DFT results

| Crystal | Symmetry | Case | Theory | Cell volume per atom [Å³/atom] |
|---|---|---|---|---|
| Au2Ga2S3Se | P3m1 | under 3 GPa pressure | optB88-vdW | 23.1 |